Compound; Space group; Case; Theory; Remark; Result
Ru(CH3)Cp(CO)2 adsorbed on Ru(0001); -; -; detailed balance with unit sticking on rev-vdW-DF2; this method missed its lab check on binding energies; "log10 k_des (s⁻¹) at 200 °C -10.9; log10 k_des (s⁻¹) at 300 °C -5.7; log10 k_des (s⁻¹) at 400 °C -2.0"
anatase TiO2; -; defect pair of N at the O position and a H interstitial defect (N_{O}–H_{i}), charge +1, spin 1/2, about Cs symmetry, nucleus: O with 3 Ti at 1.94 to 1.96 Å, 2.9 Å from the atom with the most spin, mean of 2 alike; r2SCAN on HSE06 geometries; "this charge is never the stable one; in a test radical the isotropic part was over 25% off the all-electron value"; "isotropic hyperfine interaction with the oxygen-17 nucleus -7.08 MHz; oxygen-17 anisotropic hyperfine constant b, defined by A∥ = a + 2b -5.33 MHz"
gas-phase reaction HfCp2Cl2 + cyclo[NHSiH2NHSiH2] → Hf(cyclo[NSiH2NHSiH2])Cp2Cl + HCl; -; "second reactant: a molecular model of a silazane ring of two Si; surface modeled: silicon nitride"; PW6B95-D3(BJ)//ωB97X-D3(BJ); "not checked against measurements; a structure keeps a stray imaginary mode"; ΔH_rxn at 298 K 63.9 kJ mol⁻¹
amorphous MoO3 with 4.1 OH per nm² (a model of molybdenum's native oxide), carrying the product of O-H* + MoO2Cl2 → O-MoO2Cl* + HCl; -; H2 adsorbed, 1.46 nm² surface unit cell, gas-phase pressure of 10 Pa; transition-state theory on rev-vdW-DF2//r2SCAN+rVV10; "not checked against measurements; one patch of a glass that a learned potential made; the precursor's own reaction is doubtful"; log10 θ_mol,eq (fractional, non-reactive) at 250 °C -6.8
a 4-atom Nb cluster on W(110); -; lowest form found, unreacted with the surface; RPBE; the same calculation in r2SCAN+rVV10 missed its lab check; "cluster binding energy per atom vs. separated adatoms on the surface (positive = bound) 0.39 eV; energy cost of splitting off one atom as an isolated adatom 0.63 eV; energy per atom above the bulk-metal reference 0.01 eV; average energy per atom needed to remove all atoms of the cluster from the surface to vacuum as free atoms 6.38 eV; dissociation energy into adsorbed 2-atom and 2-atom clusters 0.81 eV"
HfO2; Pca21; F on O's site next to interstitial H, charge 0, at a 3-fold site of O, C1 symmetry, local vibrational mode: the 3rd highest of 3; DFT-r2SCAN; -; "KE(defect H)/KE(mode) 0.90; fractional contribution to the kinetic energy of the mode from one oxygen atom located 2.19 Å from the defect hydrogen 0.04; fractional contribution to the kinetic energy of the mode from one oxygen atom located 2.25 Å from the defect hydrogen 0.03"
diamond-cubic Ge; Fd-3m; N on Ge's site, net spin 1 μB at charge 0 and 0 μB at charge -1, in a metastable form at charge 0; DFT-HSE06; "other motions may carry the capture; from an extrapolated curve; such barriers missed their lab check, and real ones can be far lower"; ΔE_b for e⁻ capture (Marcus), initial charge state 0 0.01 eV
amorphous In-Ga-Zn-O (In:Ga:Zn = 1:3:6); -; "O atom (neighbours Zn at 1.85 Å (which has 3 O), Zn at 1.90 Å (4 O), Zn at 1.94 Å (4 O); 2.81 Å from the defect) at an O vacancy (charge 0; the missing O was bonded to 1 In, 1 Ga and 1 Zn; nearest metals Ga at 1.7 Å, In at 1.8 Å, Zn at 2.5 Å, Zn at 3.3 Å and Zn at 3.5 Å), broadened by 1 eV, energy scale aligned to the experimental peak of ZnO"; r2SCAN with a full core hole; "such values missed their lab check; a learned potential made the glass"; "O K-edge absorption threshold (taken at a cross-section of 0.25 Mb) 531.22 eV; normalized first moment of the O K-edge XAS spectrum over 528–548 eV 538.42 eV; energy position of peak 1 of 3 in the O K-edge X-ray absorption near-edge structure 534.7 eV; O K-edge XAS peak position (peak 2 of 3) 542.6 eV; hν at O K-edge XAS peak 3 of 3 546.4 eV"
clean mixed-dimer InP(001)-(2×4) surface; -; "reaction Al(CH3)3(g) → Al(CH3)2* + CH3* (dissociative adsorption; Al(CH3)2 goes to the P atom and CH3 to the In atom) at the two atoms of one dimer (bare In and bare P), surface supercell of 2.77 nm²"; rev-vdW-DF2//r2SCAN+rVV10; not checked against measurements; "adsorption energy before reaction, E(adsorbed) − E(separated) -0.89 eV; overall reaction energy, from the separated reactants to the product -0.88 eV"
parallel bilayer of HfS2 on H-MoTe2 midway between AbA BcA and AbA CaB stacking; -; stacking listed bottom to top, anions in uppercase, layers strained to a common in-plane lattice constant; HSE06-D3(BJ) on r2SCAN+rVV10 geometries; "not checked against measurements; sensitive to the layer spacing, which this method didn't relax"; energy with respect to AbA BcA stacking 43.30 meV per unit cell
SiBrI2* dissociation to SiI2* + Br* over the hexagonal MoSi2(10-11) surface with Si termination; -; -; RPBE//rev-vdW-DF2; the surface itself rearranges; E_a from the adsorbed reactant 0.30 eV
gaseous CaI⁻; -; anion of: calcium monoiodide; ωB97M-V//ωB97X-D3(BJ); -; spin multiplicity of the ground state 1
F on O's site in amorphous InGaZnO4; -; mean over sites; DFT-HSE06; "a learned potential made the glass; not checked against measurements"; "ΔE for filling V_O with ½F2 (q = 0 → +1, E_F = E_CBM, negative if favorable) -4.43 eV; ΔE for filling V_O with ½F2 (q = +2 → +1, E_F = E_CBM, negative if favorable) -4.50 eV"
cleavage of the Ge–H bond in the Ge(SiH3)2(OH)–H cluster model of SiGe by OH⁻ in aqueous solution; -; 3 added explicit waters, c(etchant) = 1 mol/L, along the associative path; ωB97M-V/SMD//B3LYP-D4; "this method missed its lab check; no saddle was found, so a constrained structure stands in for it"; Gibbs free energy of TS2 (Ge–H bond cleavage) relative to the separated reactants at 25 °C 97.1 kJ mol⁻¹
amorphous In-Ga-Zn-O (In:Ga:Zn = 3:1:1); -; "In atom (bonded to 5 O; 2.64 Å from the defect) at interstitial H (charge +1; as a hydroxyl; nearest metals Zn at 2.4 Å, Zn at 2.4 Å, In at 2.6 Å, Zn at 2.8 Å and Zn at 2.9 Å)"; DFT-r2SCAN; "not checked against measurements; a learned potential made the glass; without the cell's charged background, about 0.2 eV higher per unit of positive charge; with the core hole its sign may differ"; "initial-state chemical shift of the In 1s binding energy from its mean in the defect-free film 0.61 eV; initial-state In 1s core-level binding energy shift relative to the same atom in the defect-free structure 0.17 eV"
reaction of SiF(SiH3)3 with H2O in water to give HF and Si(OH)(SiH3)3; -; solutes in molecular (undissociated) form, 1 M in pure water, implicit solvation only; LC-ωPBE-D3(BJ)/SMD//B3LYP-D4; "checked against only a few measurements; the continuum hydrates HF too weakly"; ΔG at 25 °C 29.7 kJ mol⁻¹
c-BN; -; Si at the B position (Si_{B}), charge +1, atom: B with 4 N at 1.54 to 1.57 Å, 2.6 Å from the defect; PBEsol ΔSCF on r2SCAN geometries; such values missed their lab check, which had only other elements; binding-energy shift of the B 1s photoemission peak from its position in the defect-free material 0.84 eV
3C-SiC; -; Hf at the C position (Hf_{C}), dopant-favourable growth limit, (Δμ_Hf, Δμ_C) = (-1.65, -0.52) eV with respect to the elements; r2SCAN with HSE06 band edges; "not converged with the cell's size; not checked against measurements"; "E_form at the VBM (q = +2) 7.06 eV; E_form at the VBM (q = +1) 8.71 eV; E_form at the VBM (q = 0) 10.53 eV; defect formation enthalpy with the Fermi energy at midgap 9.28 eV"
Si(111), with one Cl on each top Si atom; -; etch step (*Si)3SiCl + H2O(g) + H2O(g) → (*Si)3Si(OH) + HCl(g) + H2O(g) (H2O replacing Cl, with a second H2O as the proton's relay), 1.15 nm² cell; RPBE//r2SCAN+rVV10; not checked against measurements; "total binding energy of the two co-adsorbed molecules before reaction (negative if bound) -0.09 eV; ΔE (separated reactants → separated products) 0.03 eV; ΔE_rxn (separated reactants → adsorbed products, before desorption) -0.16 eV; energy change on desorption of both gaseous products 0.19 eV"
the gas-phase protolysis InF3 + HCl → InClF2 + HF; -; -; CCSD(T)//ωB97X-D3(BJ); -; ΔH_rxn at 298 K -61.6 kJ mol⁻¹
scission of SiI4* into SiI3* and I* on the (011) face of IrSi terminated by Si (axes b < a < c); -; -; harmonic transition-state theory on optB88-vdW//rev-vdW-DF2; "the same calculation in rev-vdW-DF2 missed its lab check on barriers; it probably has a faster way to split; an earlier saddle may be higher; a reactant or product has no intact minimum"; log10 of the reverse rate constant in s⁻¹ at 300 °C, per site at unit coverages 0.3
wurtzite GaN; P63mc; vacancy of Ga next to a vacancy of N, in its lowest form at each charge; DFT-HSE06; not checked against measurements; "formation enthalpy change ΔH_f of the defect (q = -1, E_F = E_VBM) at -1.5% hydrostatic volumetric strain -44 meV; formation enthalpy change ΔH_f of the defect (q = -1, E_F = E_VBM) at +1.5% hydrostatic volumetric strain 15 meV; change in defect formation energy at -2% biaxial strain in the (001) plane for charge state -1, with the Fermi level at the VBM -213 meV; change in defect formation energy at +2% biaxial strain in the (001) plane for charge state -1, with the Fermi level at the VBM -142 meV; strain-induced shift in formation energy for the lowest-energy defect orientation, uniaxial stress along [100], -1% strain, q = -1, E_F = E_VBM -110 meV; strain-induced shift in formation energy for the lowest-energy defect orientation, uniaxial stress along [100], +1% strain, q = -1, E_F = E_VBM -50 meV"
Mg at the Σ7 (321)[-111] symmetric tilt grain boundary in bcc Mo; -; substituting for Mo 1.8 Å from the boundary plane, one solute atom per 0.93 nm²; DFT-r2SCAN; this method missed its lab check; segregation energy from substitutional solution in bulk molybdenum (negative when the solute is bound) -0.06 eV
amorphous In-Ga-O with In:Ga = 3:1; -; "O atom (bonded to 3 In and 1 Ga; 2.83 Å from the defect) at interstitial H (charge -1; as H on metal; nearest metals Ga at 1.5 Å, Ga at 3.0 Å, In at 3.0 Å, Ga at 3.1 Å and Ga at 3.2 Å)"; HSE06 on r2SCAN geometries; "such values missed their lab check; a learned potential made the glass; usually not the lowest form at this charge"; ¹⁷O QCC (C_Q) -1.39 MHz